Computed values

LAK ΔSCF on r2SCAN geometries predicts that the metal atom (of those within 4 Å) whose 1s level changes most at an O vacancy (charge +2) in amorphous In-Ga-Zn oxide (In:Ga:Zn = 5:1:6) (remark: not checked against measurements; a learned potential made the glass; some sites include a lasting rearrangement of the glass) has a 1-sigma scatter of the Zn 2p core-electron binding energy shift (ΔCEBE) across 14 sites where the atom concerned is zinc of 0.37 eV. LC-ωPBE-D3(BJ)/SMD//B3LYP-D4 gives neutral hydrolysis of the Ge–N bond of GeF3-NHGe(OH)3 (a model cluster for the oxidized germanium nitride surface) in water (3 further explicit waters, in pure water, an alternative to the lowest path found, associative path) (remark: this method missed its lab check; rough, as a constrained structure stands in for a saddle) a free energy of activation ΔG_act (25 °C, max. rise from reactants or any prior minimum) of 44.3 kJ/mol. r2SCAN+rVV10//rev-vdW-DF2 gives HCO adsorbed on Mo(110) precovered with 1.7 C6H6 per nm² (1.75 nm² cell) (remark: the same calculation in rev-vdW-DF2 missed its lab check on clean surfaces) a formation energy relative to CH4(g), H2O(g) and H2(g) of 0.22 eV. binary-encounter-Bethe (BEB) theory on G0W0 levels//ωB97X-D3(BJ) predicts that gaseous SiClBr3 (name: tribromochlorosilane) (remark: this method missed its lab check) has a total electron-impact ionization cross section at the peak of 18.4 Å². RPBE//rev-vdW-DF2 predicts that the reaction Rh(EtCp)(CO)2* → Rh(CO)2* + (EtCp)* on Rh(111) precovered with 5.7 NH per nm² (1.57 nm² cell) (remark: DFT didn't follow the whole path) has a forward barrier Ea,fwd, referenced to the adsorbed reactant of 1.97 eV, an Ea,app (from the gas-phase reactant) of 1.82 eV and an ETS(covered) − ETS(clean), both relative to the gas phase of 2.29 eV. rev-vdW-DF2 predicts that the reaction Ni(Me-amd)* → Ni* + Me-amd* on Si-terminated NiSi2(111) precovered with 15.6 Ni per nm² (1.15 nm² cell, Me-amd: N,N'-dimethylacetamidinate) (remark: this method missed its lab check on clean surfaces' barriers; the saddle has no imaginary mode on a rigid slab) has a forward barrier Ea,fwd, referenced to the adsorbed reactant of 0.48 eV and a reverse barrier referenced to the products adsorbed separately of 0.27 eV. r2SCAN predicts that a Te monovacancy adjacent to interstitial H (V_Te–H_i) in CdTe (cadmium telluride) (in its lowest form at each charge) (remark: not checked against measurements) has an algebraically smallest eigenvalue of Pij, the elastic dipole tensor, in the +1 charge state with EF at the valence-band edge (positive if the crystal expands) of -4.3 eV, a middle of the three eigenvalues of the elastic dipole P, charge state q = +1, Fermi level pinned at the VBM, P > 0 for expansion of 1.3 eV and a maximum eigenvalue of the elastic dipole tensor Pij for q = +1 and EF = E_VBM (positive = expansive) of 1.9 eV. rev-vdW-DF2 gives Al(dmap) adsorbed on Al/Cu-terminated η2-CuAl(001) (axes b < c < a) (dmap: 1-dimethylamino-2-propoxide) a shortest Al–Cu bond length between adsorbate and surface of 2.49 angstrom, a shortest aluminum-aluminum bond from adsorbate to surface of 2.56 angstrom, a shortest O–Al bond length between adsorbate and surface of 1.90 angstrom, a d_max(C-C) within the adsorbate of 1.53 angstrom, an aluminum–oxygen bond length in the adsorbate of 1.87 angstrom and a carbon–oxygen bond length in the adsorbate of 1.44 angstrom. HISS gives an Os atom occupying a Mg lattice site (Os_Mg) in MgO (magnesium oxide) (net spin 2 μB at charge +2 and 1 μB at charge +1) (remark: this method missed its lab check) a transition level ε(+2/+1) measured from the VBM of 3.04 eV and a transition level ε(+2/+1) measured down from the CBM of 4.77 eV. r2SCAN ΔSCF on r2SCAN+rVV10 geometries predicts that a Br atom (bonded to O of the surface) of reacted Br2 (split into Br (on Hf) and Br (on O)) on pristine monoclinic HfO2(-111) (coverage 0.76 per nm²) (remark: not checked against measurements; other products may be lower; less sure, as electrons probably drifted into a level that the hole pulls down) has a Br 3d5/2 core-level shift (CLS) from Br bonded to Br in the free Br2 molecule of -1.50 eV and a final-state contribution ΔE_final to the Br 3d5/2 BE shift from Br bonded to a neighboring Br in gaseous Br2 of -1.65 eV. PBEsol on r2SCAN+rVV10 geometries gives a shorted capacitor of polar (Pca21) Hf0.5Zr0.5O2 (001) on Ti-ended TiN(111) and under RuAl(110) (8 cation planes thick, ordered alloy, rock-salt TiN and CsCl-type RuAl strained to fit the film, abrupt single-domain model, polarization counted from cubic fluorite, polarized toward the top interface) (remark: not checked against measurements) an out-of-plane electric field E_film (negative if opposed to the polarization P) of 4.4 MV/cm. r2SCAN-D4//ωB97X-D3(BJ) predicts that the reactant complex of the gas-phase ligand exchange Al(CH3CH(CH3)O)(CH3)2 + SiCl(CH3)3 → Al(CH3CH(CH3)O)(CH3)Cl + Si(CH3)4 (singlet) (remark: not checked against measurements) has a H(298 K) − ΣH(free reactants, 298 K) of -37.2 kJ/mol. optB88-vdW on rev-vdW-DF2 geometries predicts that an ordered monolayer of the thiol C4H10S (R-SH → RS* + ½ H2, R = butyl) on bare Al(111) (3.63 molecules per nm², 1 per cell) (remark: not checked against measurements; a thicker slab binds a little more weakly) has a reaction energy per molecule relative to the uncoated surface and gas-phase molecules (negative = favorable) of -1.64 eV. r2SCAN gives Cu on Zn's site at the threading screw (c-type) dislocation in ZnO [P63mc] (Burgers vector [0001], line along [0001], lowest core structure found, one defect per 10.4 Å of line) (remark: this method missed its lab check in Si) a dislocation binding energy of the defect with charge 0, positive if attractive of 1.33 eV and a dislocation binding energy of the defect with charge +1, positive if attractive of 1.80 eV. r2SCAN predicts that a Ge vacancy near the GeO2/Ge(001) interface (3.5 Å into the Ge from interface 1, at a site bonded to 4 Ge) (remark: one site in one model; a nearby site is lower; a lower state of another sort isn't counted; not converged with the cell's size; the same calculation in HSE06 missed its lab check) has a defect level (-1/-2) above EV of germanium of 0.06 eV. r2SCAN+rVV10 predicts that the reaction Pb(HCOO)* + F* + HCOOH(g) → Pb(HCOO)2* + HF(g) at a top Pb atom (originally bonded to 7 F) on β-PbF2(111) surface (1.35 nm² cell) (remark: not checked against measurements; may include a rearrangement of the surface) has a ligand-uptake reaction energy of -0.17 eV. LC-ωPBE-D3(BJ)/SMD//B3LYP-D4 gives the aq. reaction forming Si(OH)3(OOH) plus Ge(OH)4 from H2O2 plus Si(OH)3(OGe(OH)3) (undissociated molecules at 1 mol/L in pure water, no explicit solvent) (remark: checked against only a few measurements) a free energy of reaction ΔGr (T = 25 °C) of 22.9 kJ/mol. harmonic transition-state theory on rev-vdW-DF2 predicts that Ta(CH3)3(NH2)Cl2_ad + H_ad → Ta(CH3)2(NH2)Cl2_ad + CH4_ad on TaN(10-11) (ε phase, N-terminated) (remark: this method missed its lab check on barriers; a bond is so stretched that an adsorbate may be little more than its pieces; the barrier may be far too high, as the path may not begin at the reactant's lowest pose; the path may not begin at the reactant's pose; no saddle, as the path falls straight to the products) has a log10 kb (s⁻¹ per site, unit coverages) at 300 °C of -11.0. RPBE//r2SCAN+rVV10 gives the reaction Cl* + H* → HCl(g) (recombinative desorption) at two neighbouring rebonded atoms at a step's foot (Si-Cl and Si-H) on otherwise H-covered Si(001)-(2×1) with SB steps (rebonded) (4.73 nm² cell) (remark: not checked against measurements) a reaction energy to the separated products of 2.77 eV. LAK on r2SCAN geometries predicts that a Zn atom (bonded to 4 O; 3.57 Å from the defect) at an O vacancy holding one H (charge +1; as H on metal; the missing O was bonded to 3 Ga; nearest metals Ga at 1.8 Å, Ga at 1.9 Å, Ga at 2.5 Å, Zn at 3.4 Å and Zn at 3.6 Å) in Ga-Zn-O in the amorphous phase (Ga:Zn at. ratio 1:2) (remark: such values missed their lab check; a learned potential made the glass; includes a lasting rearrangement of the glass) has a C_Q (e²qQ/h) of ⁶⁷Zn of 26.5 MHz. PBEsol predicts that the band of the antisymmetric Si-H stretch of SiH2 bonded to two O (one mode per cell) at the reacting site after the step O-SiH3* + H2O → O-SiH2(OH)* + H2 (earlier: SiH3(NiPr2) binds at O-H and loses NiPr2 as HNiPr2) on OH-terminated amorphous InGaZnO4 (6.9 OH nm⁻²) (1.2 nm² cell) (remark: such values missed their lab check in r2SCAN+rVV10; one small patch, and a learned potential made the glass; the product may have lower forms) has a band position (harmonic approximation) of 2028 1/cm. r2SCAN+rVV10 gives the reaction C3H8(g) → CH(CH3)2* + H* (dissociative adsorption; CH(CH3)2 goes to the In atom and H to the N atom) at two bonded surface atoms (bare In and bare N) on adsorbate-free InN(11-20) (1.40 nm² cell) (remark: the saddle covers only part of the step) a Bader charge of reacting N (TS) of -1.43 e, a Bader charge of reacting In (TS) of 1.41 e, a Bader charge of reacting C (TS) of -0.30 e and a Bader charge of reacting H (TS) of 0.35 e. r2SCAN+rVV10 predicts that a gain peak (mostly the C-H stretch of CH3 bonded to N; the 2nd highest in wavenumber of 3 such) in the infrared difference spectrum (after less before, reacting groups only, field normal to the surface, 20 cm-1 line width) of the step Ti(NMe2)4 → Ti(NMe2)3* + NMe2* on Ru(0001), with a quarter layer of O in hcp hollows (2×2) (1.0 nm² cell) (remark: such values missed their lab check in r2SCAN+rVV10; the product may have lower forms) has a band position (harmonic approximation) of 2756 1/cm. r2SCAN gives an O atom (bonded to 3 In; to 4 In without the defect; 2.80 Å from the defect) at an O vacancy (charge +2; the missing O was bonded to 2 In and 1 Ga; nearest metals In at 2.0 Å, In at 2.3 Å, Ga at 2.5 Å, In at 3.1 Å and In at 3.4 Å) in non-crystalline In–Ga–Zn oxide with [In]:[Ga]:[Zn] = 2:1:1 (remark: not checked against measurements; a learned potential made the glass; includes a lasting rearrangement of the glass; without the cell's charged background, about 0.2 eV higher per unit of positive charge; with the core hole its sign may differ) a ΔEB(O 1s, initial state) with respect to the pristine-film O average of 0.05 eV and an initial-state O 1s core-level binding energy shift relative to the same atom in the defect-free structure of 0.06 eV.